DFT results

HSE06 run on corundum (Al₂O₃), Hᵢ-Zn(Al), charge +2, spin 1, about C1 symmetry, nucleus: Al with 6 O at 1.82 to 2.00 Å, 3.25 Å from the atom with the most spin finished: ²⁷Al C_Q = -2.55 MHz, EFG asymmetry parameter η = 0.35, ∫(ρ↑ − ρ↓) dV over the atom's Voronoi cell = -0.009 electrons, s contribution to the site's PAW-sphere spin magnetisation = -0.003 electrons, p-projected spin magnetization within the atom's PAW sphere = -0.005 electrons, d-orbital spin population in the atom's PAW sphere = -0.002 electrons
PBEsol on HSE06 geometries run on w-AlN, Zr(Al)-Zr(Al), charge +1, spin 1/2, about Cs symmetry, nucleus: Al with 4 N at 1.86 to 1.90 Å, 3.15 Å from the atom with the most spin, mean of 2 alike finished: ²⁷Al C_Q = -3.85 MHz, ∫(ρ↑ − ρ↓) dV over the atom's Voronoi cell = 0.004 electrons